| formula | space group | theory | max. EO coefficient r$_{ij}$ [pm/V] | maximum electro-optic figure of merit n³r [pm/V] | max. EO figure of merit n³r/ε$_{r}$ (ε$_{r}$ parallel to the field) [pm/V] |
|---|---|---|---|---|---|
| rhombohedral CaBiO$_{3}$ | #146 | DFT-r2SCAN | 7.35 | 74.8 | 4.18 |
| AgGaSiSe4 | I-4 | r2SCAN and r2SCAN+rVV10 | 4.41 | 80.9 | 8.61 |